Computed values

## MnAu$_5$ [Cmmm]
DFT (PBEsol) results
cell volume per atom: 16.6 Å³/atom